Simulation summary

Task: estimate the GGA-PBEsol result for the (100) surface of TiSi (Cmmm) (9.0 Å film).
Answer: density of states within about 0.2 eV of the Fermi energy 0.764 states/eV per atom

Q: What does GGA-PBE give for a (010)-oriented surface of Nb2TaN3 (Amm2) (t_film = 4.4 Å)?
A: The density of states within about 0.2 eV of the Fermi energy is 0.992 states/eV per atom.

Q: What does r²SCAN give for the (001) surface of CoFe (Imma) (15.9 Å film)?
A: The density of states within about 0.2 eV of the Fermi energy is 0.514 states/eV per atom, the near-E_F spin polarization is -52.16 % and the largest local spin magnetic moment μ_spin is 3.080 μB.

Q: What does GGA-PBE give for a (001)-oriented surface of MoP4 (C2/c) (t_film = 5.4 Å)?
A: The density of states within about 0.2 eV of the Fermi energy is 0.429 states/eV per atom.

Q: What does revPBE give for a (111)-oriented surface of Cu (Fm-3m) (t_film = 4.2 Å)?
A: The density of states within about 0.2 eV of the Fermi energy is 0.354 states/eV per atom.

Q: What does GGA-PBE give for C54 TiSi2 (Fddd)?
A: The density of states within about 0.2 eV of the Fermi energy is 0.371 states/eV per atom.

Q: What does r²SCAN give for a film, in (001) orientation, of AlPt2Mg (ca. 10 Å thick, in the ordered crystal's own setting) (remark: doubtful)?
A: The density of states within about 0.2 eV of the Fermi energy is 0.376 states/eV per atom.

Task: estimate the GGA-PBE result for a (0001)-oriented surface of hcp Fe (P63/mmc) (t_film = 5.8 Å) (remark: doubtful).
Answer: density of states within about 0.2 eV of the Fermi energy 1.369 states/eV per atom

Task: estimate the r²SCAN result for a (001)-oriented surface of rutile-type RuO2 (t_film = 7.7 Å).
Answer: density of states within about 0.2 eV of the Fermi energy 0.482 states/eV per atom

Q: What does r²SCAN give for the (001) surface of Ti2NbN3 (Immm) (13.6 Å film)?
A: The density of states within about 0.2 eV of the Fermi energy is 0.402 states/eV per atom.

Task: estimate the GGA-PBE result for a (110)-oriented surface of TaZrC2 (P4/mmm) (t_film = 6.8 Å).
Answer: density of states within about 0.2 eV of the Fermi energy 0.282 states/eV per atom

Task: estimate the r²SCAN result for a (010)-oriented surface of Nb6AsP5 (Imm2) (t_film = 10.1 Å).
Answer: density of states within about 0.2 eV of the Fermi energy 0.494 states/eV per atom

Task: estimate the r²SCAN result for the (100) surface of HfTiMo2Si4 (C2/m) (12.5 Å film).
Answer: density of states within about 0.2 eV of the Fermi energy 0.391 states/eV per atom

Q: What does GGA-PBE give for WMoGe2Si2 (C2/m)?
A: The density of states within about 0.2 eV of the Fermi energy is 0.172 states/eV per atom.

Q: What does GGA-PBEsol give for a (110)-oriented surface of fluorite-type NiSi2 (t_film = 7.6 Å)?
A: The density of states within about 0.2 eV of the Fermi energy is 0.278 states/eV per atom.

Task: estimate the WC result for NiTeSe (P3m1).
Answer: density of states within about 0.2 eV of the Fermi energy 0.488 states/eV per atom and Fermi velocity averaged over the Fermi surface 5.252 10⁵ m/s